Computed values

[OFR2] Al6PAs5 in C222, -1.5% biaxial strain in the (001) plane: V/N = 22.0 A^3/atom